r2SCAN meta-GGA gives Y3Ge (P42/n) a volume of 27.7 Å³ per atom.
r2SCAN meta-GGA predicts that monoclinic CN5O3Rb (No. 14) has an average QTAIM atomic volume of Rb of 27.5 Å^3, an average QTAIM atomic volume of C of 5.4 Å^3, an average QTAIM atomic volume of N of 11.4 Å^3 and an average QTAIM atomic volume of O of 16.0 Å^3.